Calculations on In2Se in P63/mmc with r2SCAN+rVV10 yield a reflectance (450 nm) of 59 %, a reflectance (550 nm) of 56 %, a reflectance (633 nm) of 56 % and a reflectance (650 nm) of 57 %.